LDA run on Ag₄CdMg₃ (Im-3m) finished: density of states within about 0.4 eV of the Fermi energy = 0.269 states/eV per atom
r²SCAN run on C15 Zn₂Zr, -3% uniaxial strain parallel to [001] (remark: doubtful) finished: phonon contribution to the basal-plane electrical resistivity at 300 K = 88.68 uOhm cm, phonon contribution to the c-axis resistivity at 300 K = 102.1 uOhm cm, electron MFP at 300 K = 1.333 nm
HSE06@PBE run on gallium arsenide (GaAs), +2.4% uniaxial strain parallel to [110] finished: computed minimum direct band gap = 0.893 eV; vs measured: unstrained GaAs (F-43m): band gap 1.42 eV (300 K, bulk)
AM05 run on omega-Zr (P6/mmm) finished: density of states within about 0.2 eV of the Fermi energy = 0.960 states/eV per atom, Fermi-surface average of v_F = 3.371 10⁵ m/s
PBEsol run on B20 ruthenium monosilicide finished: E_form = -0.70 eV per atom; vs measured: RuSi (phase not stated): formation enthalpy -67 kJ/mol (298 K)
r²SCAN run on VZr₃ (Fm-3m) finished: magnetic moment = 0.26 μB/atom
PBEsol run on half-Heusler CoTiAs finished: frequency of the lowest Γ-point optical mode (negative values denote imaginary frequencies) = 258.1 cm^-1, average electronic part of the relative permittivity = 18.97, average lattice thermal conductivity at 300 K = 32.98 W/mK, mean κ_lat of the monoisotopic crystal at T = 300 K = 33.83 W/mK, polarization-averaged long-wavelength refractive index = 4.356, Δn (n_e − n_o) = 0.000
PET-OMAD-S+D3(BJ) (machine-learned potential) run on beryllium telluride (BeTe) (F-43m), at 1.5 GPa finished: average lattice thermal conductivity at 300 K = 104.7 W/mK, mean κ_lat of the monoisotopic crystal at T = 300 K = 175.4 W/mK
r²SCAN run on W₂NbTa (P4/mmm) finished: second-order elastic constant C13 = 188.2 GPa, second-order elastic constant C33 = 383.0 GPa, second-order elastic constant C44 = 58.76 GPa, direction-averaged Drude plasma frequency = 8.016 eV, ħω_p,ab = 7.990 eV, c-axis Drude plasma frequency = 8.069 eV
PBEsol run on rock-salt TiC (Fm-3m), -1.2% biaxial strain in the (001) plane finished: ρ = 5.120 g/cm³, mean nearest-neighbour distance = 2.121 angstrom, d_min(C–first shell) = 2.121 angstrom, distance from carbon to the furthest atom in its first coordination sphere = 2.159 angstrom, strain perpendicular to the (001) plane = 0.560 %; vs measured: unstrained TiC (cubic, Fm-3m): density 4.93 g/cm³ (293 K)
RPBE run on cadmium diarsenide (CdAs₂) (I4₁22), -2.4% equibiaxial strain in (001) finished: mean atomic volume = 26.6 Å³ per atom
PBEsol run on Pb₃Ca (Pm-3m), lattice fixed to that of LaPb₃ finished: density of states within about 0.2 eV of the Fermi energy = 0.369 states/eV per atom
PBEsol run on GaAu (P2₁3) finished: ρ = 12.63 g/cm³, mean nearest-neighbour distance = 2.646 angstrom, unit-cell parameter a = 5.196 angstrom, average of the 13 shortest interatomic distances from the Au site = 3.027 angstrom
PBEsol run on L10 CuAu finished: basal-plane ρλ = 7.836 10⁻¹⁶ Ω m², c-axis resistivity scaling figure of merit (ρ_0λ) = 8.574 10⁻¹⁶ Ω m²
PBEsol run on rock-salt hafnium nitride finished: second-order elastic constant C44 = 123.2 GPa, ν_H = 0.257, isotropic aggregate V_P = 6.073 km/s, transverse elastic wave velocity in the polycrystal = 3.473 km/s, elastic Debye temperature θ_D = 511.7 K; vs measured: C44 150 GPa (rock salt), Poisson's ratio 0.25 (cubic), Debye temperature 291 K (NaCl type, 298 K, diffraction, X-ray Debye-Waller factors)
PBE run on B2 cesium bromide finished: mean atomic volume = 39.7 Å³ per atom
LDA run on aluminum nitride (AlN), +1% equibiaxial strain in (0001) finished: m_e* = 0.30 m_0
PBEsol run on Na7LiSe4 (P-43m) finished: transverse elastic wave velocity in the polycrystal = 2.354 km/s, elastic Debye temperature θ_D = 266.8 K
PBEsol run on c-boron arsenide finished: E_form = -0.03 eV per atom
PET-OMAD-S (machine-learned potential) run on Ni₂CaP₂ (I4/mmm) finished: bulk modulus = 124 GPa
PBEsol run on lithium oxide (Li₂O) (Fm-3m), +1% equibiaxial strain in (001) finished: ρ = 2.026 g/cm³, mean nearest-neighbour distance = 1.996 angstrom, d_min(Li–first shell) = 1.996 angstrom, distance from lithium to the furthest atom in its first coordination sphere = 1.996 angstrom, strain perpendicular to the (001) plane = -0.193 %; vs measured: unstrained Li2O (fluorite, Fm-3m): density 2.01 g/cm³ (X-ray)
PET-OMAD-S (machine-learned potential) run on alpha-titanium (P6₃/mmc), -3.6% equibiaxial strain in (0001) (remark: without LO-TO splitting) finished: highest-frequency Γ mode without LO–TO splitting = 224 cm^-1
PET-OMAD-S (machine-learned potential) run on Cd3SnTe4 (P4/mmm) finished: second-order elastic constant C44 = 15.34 GPa, ν_H = 0.303, isotropic aggregate V_P = 3.305 km/s, transverse elastic wave velocity in the polycrystal = 1.758 km/s, elastic Debye temperature θ_D = 193.0 K
PBEsol run on Ni3Si (Pm-3m), +1.6% uniaxial strain along [111], other dimensions held finished: mean nearest-neighbour distance = 2.447 angstrom, d_min(Ni–first shell) = 2.447 angstrom, distance from nickel to the furthest atom in its first coordination sphere = 2.474 angstrom